First-principles data

Crystal & Space group & Case & Theory & Remark & Compression modulus [GPa] \\
\hline
Mg2Ir3Ga & R-3m & lattice parameters set to Mg2Co3Ga values & r²SCAN & - & 334 \\
LiCdInSe3 & Cm & - & GGA-PBEsol & - & 37 \\
Fe4RhPd3 & P4/mmm & - & PET-OMat-S (machine-learned potential) & - & 142 \\
BaAuO2 & Cmmm & - & GGA-PBEsol & - & 85 \\
Mg2Mn2S3Te & R3m & - & MACE-MPA-0+D3(BJ) (machine-learned potential) & - & 43 \\
Pb2MgSbAs & Cmc21 & - & PET-OMat-S (machine-learned potential) & - & 31 \\
MgNiAg4Si2S8 & Amm2 & - & PET-OMat-S (machine-learned potential) & - & 54 \\
MnP-type PdGe & Pnma & - & HSE & - & 138 \\
Hg3Zn2S5 & Cm & - & PET-OMat-S (machine-learned potential) & - & 56 \\
TiNi2Si6 & Immm & - & MACE-MPA-0 (machine-learned potential) & - & 121 \\
Ni3Pt5Si4 & C2 & - & PET-OMat-S (machine-learned potential) & - & 182 \\
W4AuGeC2 & P-6m2 & lattice parameters set to Cr4AuGeC2 values & r²SCAN & - & 484 \\
Ag8Ni & I4/mmm & - & r²SCAN & - & 112 \\
Ti8Ru3Ag & P4/mmm & - & HSE & - & 157 \\
RuIrCo6 & Pmm2 & - & MACE-MPA-0 (machine-learned potential) & - & 224 \\
Pd2NiSiGe2 & P-4m2 & - & MACE-MPA-0 (machine-learned potential) & - & 127 \\
Sc4Sb2PSe & P4/mmm & - & HSE & - & 83 \\
FeRh4ZnIn2 & P4/mmm & - & GGA-PBEsol & - & 193 \\
MgAg2SnS4 & P-42m & - & SevenNet-l3i5 (machine-learned potential) & - & 51 \\
PtCu15 & P-6m2 & - & GGA-PBEsol & - & 174 \\
B3AlSb4 & Amm2 & - & GGA-PBEsol & - & 83 \\
Pd3Se2 & R32 & - & SevenNet-l3i5 (machine-learned potential) & - & 70 \\
InGa3Al2N6 & R3 & - & PET-OMat-S (machine-learned potential) & - & 165 \\
HfWO4 & P4/nmm & - & PET-OMat-S (machine-learned potential) & - & 249 \\
Y2Hf3ZrRh6 & I4mm & - & PET-OMat-S (machine-learned potential) & - & 135 \\
HfRh6Au2 & Immm & - & PET-MAD-S 1.6 (machine-learned potential) & - & 205 \\
Y5NiSe4 & I4/m & - & r²SCAN & - & 72 \\
Na4SrCSe & P-6m2 & - & MACE-MPA-0 (machine-learned potential) & doubtful: it relaxed to a cell whose proportions differ from the given one's by over 8% & 28 \\
K2PbSnGeTe4 & Cm & - & PET-MAD-S 1.6 (machine-learned potential) & - & 20 \\
AgGa4AlSe8 & P-42m & - & MACE-MPA-0+D3(BJ) (machine-learned potential) & - & 41 \\
Nb3MoRu2 & P4/mmm & - & GGA-PBEsol & - & 248 \\
ScMg3AlO6 & R3m & - & rigid-ion Morse (force field) & - & 159 \\